First-principles data

Q: What does r2SCAN give for the (10-13) surface plane of Al5O8 (No. 186) (AlO2 (out of AlO6) termination above AlO3 and, on the other side, 2 O termination above Al, 4 O (out of AlO6) and AlO2)?
A: The mean surface energy is 1.24 J/m² and the mean tensile surface stress averaged over directions is 0.4 N/m.